## benzaldehyde adsorbed on Si(100)-(2×1), with one Cl on each dimer atom, coverage 0.85 per nm², intact
r2SCAN+rVV10 results
remark: at best metastable, as a reacted form is lower in r2SCAN+rVV10
shortest nonbonded distance from adsorbate O to surface Cl: 3.21 Å